Calculated properties

| Crystal | Symmetry | Theory | Remark | Highest zone-center phonon [cm-1] |
|---|---|---|---|---|
| Ca2AuZn2 | Immm | r2SCAN | without LO-TO splitting | 211 |